Simulation summary

[binary-encounter-Bethe (BEB) theory on G0W0 levels//ωB97X-D3(BJ)] gaseous SiH(NHMe), name: hydrido(methylamido)silicon (remark: not checked against measurements): energy of the electron-impact ionisation cross-section maximum = 64 eV
[rev-vdW-DF2] bilayer of HfSSe (Se-Hf-S from the bottom) on HfSSe (S-Hf-Se from the bottom) in AbC AcB stacking, atomic planes listed from the bottom, A/B/C for anions and a/b/c for cations (remark: not checked against measurements): electrostatic potential difference (vacuum above minus vacuum below) = 84.7 mV, ω_shear (rigid layers) = 13.0 cm^-1, interlayer breathing mode frequency in the rigid-layer approximation = 28.9 cm^-1, electrostatic potential offset Δφ of the upper layer relative to the lower (averaged over atomic positions) = 71.0 mV
[LAK on r2SCAN geometries] amorphous oxide with a metal composition of In:Ga:Zn = 10:1:1, O atom (bonded to 3 In and 1 Zn; 3.23 Å from the defect) at an O vacancy holding one H (charge -1; as H on metal; the missing O was bonded to 4 In; nearest metals In at 2.0 Å, In at 2.5 Å, In at 2.5 Å, Ga at 2.7 Å and In at 3.2 Å) (remark: such values missed their lab check; a learned potential made the glass; it may ionize in a larger cell; metals trap two of the electrons, and in HSE06 such forms are almost never as stable as charge +1; includes a lasting rearrangement of the glass): C_Q (e²qQ/h) of ¹⁷O = 2.82 MHz
[PW6B95-D3(BJ)//ωB97X-D3(BJ)] reactant adduct in the vapor-phase protolysis step Sn(CH3)3(OH) + H2O → Sn(CH3)2(OH)2 + CH4, spin singlet (remark: not checked against measurements): enthalpy at 298 K with respect to the infinitely separated reactants = -28.4 kJ mol⁻¹